Calculated properties

triclinic Zn4In3Ga3As6Te4 (P1, triclinic) by r2SCAN+rVV10 => shear modulus 31 GPa, Young's modulus 78 GPa